r2SCAN run on amorphous gallium zinc oxide with an atomic Ga:Zn ratio of 1:5, Zn atom (bonded to 3 O and 1 H; to 4 O without the defect; 1.74 Å from the defect) at an O vacancy holding one H (charge -1; as H on metal; the missing O was bonded to 1 Ga and 3 Zn; nearest metals Ga at 1.6 Å, Zn at 1.7 Å, Zn at 2.1 Å, Zn at 2.2 Å and Zn at 3.0 Å) (remark: not checked against measurements; a learned potential made the glass; it may ionize in a larger cell; metals trap two of the electrons, and in HSE06 such forms are almost never as stable as charge +1; without the cell's charged background, about 0.2 eV higher per unit of positive charge; with the core hole its sign may differ) finished: Zn 1s binding energy shift without final-state effects, relative to the Zn average in the defect-free film = 0.49 eV, initial-state ΔBE(Zn 1s) vs. the same atom without the defect = 0.34 eV
r2SCAN run on a-InGaZnO4 (low density, 5.24 g/cc), Zn atom (bonded to 4 O; to 5 O without the defect; 2.55 Å from the defect) at an O vacancy with one H 4.2 Å away (charge -1; as H on metal; the missing O was bonded to 2 In and 1 Zn; the metals nearest to the vacant site are In at 1.6 Å, In at 1.8 Å, Zn at 2.2 Å, Zn at 2.6 Å and In at 3.4 Å) (remark: not checked against measurements; a learned potential made the glass; metals trap two of the electrons, and in HSE06 such forms are almost never as stable as charge +1; without the cell's charged background, about 0.2 eV higher per unit of positive charge; with the core hole its sign may differ) finished: Zn 1s binding energy shift without final-state effects, relative to the Zn average in the defect-free film = -0.14 eV, initial-state ΔBE(Zn 1s) vs. the same atom without the defect = 0.41 eV
r2SCAN run on amorphous gallium zinc oxide with an atomic Ga:Zn ratio of 5:1, Zn atom (bonded to 4 O; 2.84 Å from the defect) at an O vacancy with one H 2.4 Å away (charge -1; as H on metal; the missing O was bonded to 3 Ga; the metals nearest to the vacant site are Ga at 1.5 Å, Ga at 1.7 Å, Ga at 2.1 Å, Ga at 3.1 Å and Zn at 3.4 Å) (remark: not checked against measurements; a learned potential made the glass; metals trap two of the electrons; without the cell's charged background, about 0.2 eV higher per unit of positive charge; with the core hole its sign may differ) finished: Zn 1s binding energy shift without final-state effects, relative to the Zn average in the defect-free film = -0.17 eV, initial-state ΔBE(Zn 1s) vs. the same atom without the defect = -0.04 eV
r2SCAN run on amorphous gallium zinc oxide with an atomic Ga:Zn ratio of 1:1, Zn atom (bonded to 3 O and 1 H; to 4 O without the defect; 1.73 Å from the defect) at an O vacancy holding one H (charge -1; as H on metal; the missing O was bonded to 2 Ga and 1 Zn; nearest metals Ga at 1.2 Å, Ga at 1.7 Å, Zn at 2.7 Å, Ga at 3.5 Å and Zn at 3.6 Å) (remark: not checked against measurements; a learned potential made the glass; metals trap two of the electrons; without the cell's charged background, about 0.2 eV higher per unit of positive charge; with the core hole its sign may differ) finished: Zn 1s binding energy shift without final-state effects, relative to the Zn average in the defect-free film = 0.26 eV, initial-state ΔBE(Zn 1s) vs. the same atom without the defect = 0.41 eV